At the HSE06 level, the (11-20) surface of BaV2F6 (space group P-31m) (8.3 Å film) (remark: not the ground state) shows an ionization energy of 4.46 eV.
At the r²SCAN+D4 level, In-site Zn (site 5 of 5) in In5Ga3Se8 (space group P3m1) (sublattice concentration 1/15) (remark: doubtful: it includes the strain energy of another functional's geometry) shows a substitution energy of 0.81 eV.